First-principles data

[HSE] TiNbVO6 in P21: calculated band gap = 2.25 eV
[HSE] CsInReO4Br3 in P1: calculated band gap = 4.53 eV